First-principles data

Q: What does AMSET without the carriers' screening of phonons (r2SCAN's bands fitted to HSE06's, with spin-orbit coupling) give for MgSnSb2 (space group I-42d)?
A: The mobility of holes at 600 K by AMSET is 117 cm²/(V s), the peak power factor with holes at 600 K by AMSET is 27.2 μW/(cm K²), the Seebeck coefficient with 10¹⁹ holes per cm³ at 600 K by AMSET is 339 μV/K, the peak figure of merit with holes at 600 K for an assumed lattice is 0.93, the mobility of holes at 600 K by AMSET along the second-best axis is 111 cm²/(V s) and the rate at which polar phonons scatter holes in the pure crystal at 600 K is 30.1 per ps.

Q: What does r2SCAN with independent particles and G0W0's gap, at 589 nm give for BeCd$_4$Se$_5$ (space group No. 82)?
A: The birefringence at 589 nm, if that lies below the direct gap is 0.008 and the refractive index at 589 nm, if that lies below the direct gap is 2.64.

Task: estimate the r2SCAN+rVV10 result for AuCa (space group No. 63).
Answer: computed band gap 0.00 eV

Q: What does Boltzmann equation in r2SCAN give for B$_4$CrY (space group No. 55)?
A: The share of the lattice thermal conductivity that is tunnelling between modes at 300 K by the Boltzmann equation in r2SCAN is 0.75 % and the mean width of the phonons, as a share of their frequency, in r2SCAN at 300 K is 0.3 %.

Q: What does r2SCAN+U give for CuMg14ZnO16 (space group Pmmm)?
A: The net moment is 0.00 μB/atom.

Q: What does DFT-r2SCAN give for the (11-21) surface plane of ordered PdIn$_{0.5}$Ga$_{0.5}$ (space group No. 194)?
A: The surface energy is 1.32 J/m2.

Task: estimate the r2SCAN, from the optical spectrum result for Nb3Bi (space group Pm-3n).
Answer: plasma energy of the free electrons 2.21 eV

Q: What does DFT-r2SCAN give for the (100) surface plane of O$_{12}$Sr$_3$Ta$_4$ (space group No. 204)?
A: The surface energy is 1.25 J/m2.

Task: estimate the DFT-PBEsol result for the (111) surface plane of Au$_3$In$_4$La (space group No. 123).
Answer: surface energy 0.83 J/m2

Task: estimate the DFT-r2SCAN result for Cu$_5$La$_2$Rh$_5$ (space group No. 47).
Answer: density 9.45 g/cm³, energy above competing phases 9 meV/atom, cohesive energy 4.91 eV/atom and states at Fermi level 0.62 per eV per atom

Q: What does r2SCAN+rVV10 give for the (100) surface of AgInS2 (space group Pna21)?
A: The surface energy is 0.55 J/m2.

Q: What does DFT-r2SCAN give for IrPrSb (space group No. 62)?
A: The volume is 22.8 Å³/atom.